Computed values

diamond cubic elemental silicon (Fd-3m, No. 227), (Ge_Si–Se_Si) defect complex, total magnetic moment 0 μB for q = +2 and 1 μB for q = +1 | hybrid DFT (HSE06) (remark: such energies were too low in their lab check) | vertical emission energy for radiative electron capture at charge state +2: 0.55 eV | vertical defect-to-conduction-band transition energy, initial charge +1: 0.60 eV | vertical emission energy for radiative capture of a hole by the defect in charge state +1: 0.53 eV | vertical optical ionization energy, hole to the valence band, initial charge state +2: 0.59 eV